DFT results

Crystal; Space group; System; Method; Remark; Result
tetragonal Cu₃PdAu₂; P4/mmm; -; GGA-PBEsol; -; density of states within about 0.4 eV of the Fermi level 0.317 states/eV per atom
orthorhombic SnZrS₃Se; Imm2; gallium dopant on a tin site (GaSn), 1 in 4; LAK; doubtful: it includes the strain energy of another functional's geometry; substitution energy 0.23 eV
A15 V₃Sb; -; gallium dopant on an antimony site (Ga_{Sb}), 1 in 8; r²SCAN-L; -; density of states within about 0.4 eV of the Fermi level 0.991 states/eV per atom
L12 Pd₃Fe; -; (311) slab, 6.9 Å film; HSE03; doubtful: the cells may be in different spin or electronic states, so their differences needn't come from the stated change; "density of states within about 0.2 eV of the Fermi level 0.332 states/eV per atom; spin polarisation near the Fermi level -34.43 %; largest spin moment on one atom 3.843 μB"
rhombohedral Sc₂SiTe; R3̄m; (101̄0) slab, 4.5 Å film; r²SCAN; -; calculated band gap 0.00 eV
tetragonal Zn₂Rh₃Mo; P4/mmm; (101) slab, 5.4 Å film; GGA-PBEsol; -; density of states within about 0.2 eV of the Fermi level 0.689 states/eV per atom
Mn2Co3Ge; P-3m1; (10-10) surface, 3.5 Å film; GGA-PBEsol; doubtful; net moment 1.80 μB/atom
rhombohedral Pd₃Se₈; R3̄; -; r²SCAN; -; density of states within about 0.4 eV of the Fermi level 0.547 states/eV per atom
Sr2AsCl; R-3m; (11-20) surface, 11.1 Å film; HSE; -; calculated band gap 1.33 eV
La2Pt3AgSi4; P-4m2; neutral Si vacancy (site 1 of 3), 40-atom cell, from the pure elements; MACE-MPA-0 (machine-learned potential); -; defect formation energy 1.56 eV
orthorhombic Cd₅S₂Te₃; Imm2; (100) slab, 4.4 Å film; HSE; -; calculated band gap 2.90 eV
tetragonal Ru₉WTa₂; P4/mmm; neutral ruthenium-site vacancy (VRu) (site 1 of 4), 48-atom cell, from the pure elements; GGA-PBEsol; -; defect formation energy 2.63 eV
trigonal Zr₆CN₂; P3̄1m; (101̄0) slab, 19.6 Å film; HSE; doubtful: it includes the strain energy of another functional's geometry; surface energy 1.99 J/m2
cubic AlNiRuNb; F4̄3m; (110) slab, 4.3 Å film; HISS; -; calculated band gap 0.00 eV
rhombohedral RhCoF₆; R3̄; (112̄0) slab, 12.4 Å film; HSE; doubtful: it includes the strain energy of another functional's geometry; surface energy 0.17 J/m2
tetragonal ZnVHf₂; P4/mmm; (110) slab, 16.2 Å film; HSE; -; "density of states within about 0.2 eV of the Fermi level 0.482 states/eV per atom; spin polarisation near the Fermi level -22.30 %; largest spin moment on one atom 2.379 μB"